compound; symmetry; functional; calculated band gap [eV]; experiment
RaPt2P; P4/nmm; r2SCAN+rVV10; 0.00; -
Heusler Pd2MnAl; Fm-3m; r²SCAN; 0.00; -
CaInTeI2; P-3m1; HSE; 1.71; -
NaCu3S2; Fd-3m; r²SCAN; 1.69; -
cubic NaTaO3; -; r²SCAN; 2.81; NaTaO3 (orthorhombic perovskite, Pnma): band gap 4.0 eV
PbPtI6; R-3; HSE; 1.04; -
SrGeP2S6; P2_1; HSE; 3.19; -
KHg; P-1; r²SCAN; 0.00; band gap 0 eV (a metal, no gap)